PET-OMat-S (machine-learned potential) gives orthorhombic TaNb₃AsN₃ in Pmm2 an incompressibility of 241 GPa.
HSE06 hybrid DFT predicts that tetragonal TiNbMoZn in P4mm has an incompressibility of 160 GPa.